DFT results

r2SCAN predicts that a (001)-oriented surface of VPt$_5$Ni$_6$ in Immm, no. 71 (d$_{slab}$ = 5.6 Å) (remark: doubtful) has a DOS near E$_F$ (about ±0.2 eV) of 1.107 states/eV per atom, a spin polarisation of the electronic states near the Fermi level of -55.11 % and a max. atomic spin moment m$_s$ of 1.017 μB. r2SCAN gives a sheet of BeTlSbCl$_6$ in P3, no. 143 (2 layers thick) (remark: doubtful) an IP of 4.56 eV. PET-OMat-S (machine-learned potential) gives a (10-10)-oriented surface of MoPt$_5$ in P-62m, no. 189 (d$_{slab}$ = 16.6 Å) a surface formation energy of 1.85 J m-2. BEEF-vdW gives CoRh$_3$Ni$_4$Cu$_6$ in Pm, no. 6 (remark: doubtful: it includes the strain energy of another functional's geometry) an enthalpy of formation of 0.08 eV atom⁻¹. PBEsol predicts that a substitutional Bi impurity at the Na site (next to 8 Na) in Na$_5$Li$_3$ in Im-3m, no. 229 (1 of 20 replaced) has a DOS near E$_F$ (about ±0.4 eV) of 0.454 states/eV per atom. PBEsol+DMFT gives a (110) film of Zr$_3$Fe$_2$Rh (around 9 Å thick, {110} surface in the parent cubic setting, substitutional Ru on the outermost Fe sites) a largest lasting magnetic moment of any d shell in the paramagnetic regime of 0.376 μB, a maximum equal-time d-shell moment of 1.758 μB and a mass enhancement factor of 1.226. PBEsol predicts that a substitutional vanadium impurity at the Pt site in tetragonal PtS (1 of 16 replaced) (remark: doubtful) has a net spin magnetization integrated over the cell of 3.002 μB. SCAN+rVV10 predicts that a (11-20)-oriented surface of In$_3$Al$_2$N$_4$As in R3m, no. 160 (d$_{slab}$ = 7.0 Å) has an IP of 5.08 eV. HSE06 gives the (001) surface of AuAg4 in I4/mmm (10.3 Å film) a DOS near E$_F$ (about ±0.2 eV) of 0.224 states/eV per atom. PBEsol gives a (100)-oriented surface of La$_4$Sn$_2$O in I4/mmm, no. 139 (d$_{slab}$ = 12.1 Å) a DOS near E$_F$ (about ±0.2 eV) of 1.125 states/eV per atom. PBEsol predicts that NaLiTe in P4/nmm has a bulk modulus of 25 GPa. PET-OMAD-S (machine-learned potential) predicts that PbGe$_4$Se$_2$Te$_3$ in Cm, no. 8 has a mean atomic volume of 25.8 Å³/atom. r²SCAN+SOC predicts that a neutral missing Mn atom in Ta$_2$Mn in I4/mmm, no. 139 (27-atom host supercell) has a DOS near E$_F$ (about ±0.4 eV) of 0.460 states/eV per atom. r²SCAN+D3(BJ)-ATM gives a substitutional Rb impurity at the Ba site in Ba$_3$W$_2$O$_9$ in R-3c, no. 167 (1 of 6 replaced) a net spin magnetization integrated over the cell of 1 μB and a max. atomic spin moment m$_s$ of 0.728 μB. HSE06 predicts that a neutral missing Y atom (18-fold site) in YCo$_3$Ga$_2$ in P6/mmm, no. 191 (36-atom cell, chemical potentials of the pure elements) (remark: doubtful: it includes the strain energy of another functional's geometry) has a formation energy E$_f$ of 3.99 eV. revTPSS gives a substitutional Au impurity at the Cd site in NiCd$_3$ in Pm-3m, no. 221 (Au doping level: 16.7%) a DOS near E$_F$ (about ±0.4 eV) of 0.469 states/eV per atom. MS-B86bl predicts that a (101)-oriented surface of MoIr$_3$Al$_2$ in P4/mmm, no. 123 (d$_{slab}$ = 13.8 Å) (remark: doubtful: it includes the strain energy of another functional's geometry) has a surface formation energy of 2.89 J m-2. r²SCAN+rVV10 predicts that a substitutional Bi impurity at the Te site in 2H-WTe$_2$ in P6$_3$/mmc, no. 194 (1 of 16 replaced) has a substitution energy E$_{sub}$ of 1.67 eV. PET-OMat-S (machine-learned potential) gives a (110)-oriented surface of RuCo$_2$GeSi$_2$ in P4mm, no. 99 (d$_{slab}$ = 4.1 Å) a surface formation energy of 1.18 J m-2. PBEsol+DMFT gives FeCoB2 in Amm2 a largest lasting magnetic moment of any d shell in the paramagnetic regime of 0.526 μB, a maximum equal-time d-shell moment of 1.763 μB and a mass enhancement factor of 1.740. r2SCAN gives a substitutional Ir impurity at the Rh site in YRuRh$_2$C in Cmmm, no. 65 (1 of 12 replaced) an a of 5.881 Å, a b-axis lattice constant of 5.890 Å, a lattice constant c of 4.116 Å, an average bond length at the dopant site (2 nearest neighbors) of 2.092 Å and a change in average atomic volume of 0.103 %. r2SCAN gives the (001) surface of Ga4SiO8 in C2/m (15.1 Å film) a CBM depth below vacuum of 5.15 eV. HISS predicts that a (110)-oriented surface of Y$_5$P$_4$S in I4/m, no. 87 (d$_{slab}$ = 12.5 Å) has a DOS near E$_F$ (about ±0.2 eV) of 0.162 states/eV per atom. LDA predicts that a substitutional Al impurity at the As site in Sc$_4$AsTe$_3$ in Cmmm, no. 65 (1 of 4 replaced) (remark: doubtful: it includes the strain energy of another functional's geometry) has a substitution energy E$_{sub}$ of 2.81 eV.